Simulation summary

Formula	Symmetry	experiment	Theory	Remark	ΔH_f [eV atom⁻¹]
Co₆CuRuAl₄	I4mm, no. 107	-	HSE06	doubtful: it relaxed to a cell whose proportions differ from the given one's by over 8%	-0.4
SnSe	P63mc	SnSe (Pnma): formation enthalpy -88.7 kJ/mol	rVV10	-	-0.4
In₂Ga₂N₃Sb	Amm2, no. 38	-	PBEsol	-	0.1
PbZn₃Te₄	P4̄3m, no. 215	-	r2SCAN	-	-0.4
Zr₃AgAu₅Al₃	Imm2, no. 44	-	LDA	-	-0.6
BaAlGaTe4	P-42m	-	r²SCAN+rVV10	doubtful: it includes the strain energy of another functional's geometry	-1.0
TaPdCu	P6̄m2, no. 187	-	RPA@r²SCAN	-	-0.2
gallium sesquitelluride	C2/m, no. 12	Ga2Te3 (F-43m): formation enthalpy -199 kJ/mol (298 K, calorimetry)	vdW-DF2	-	-0.2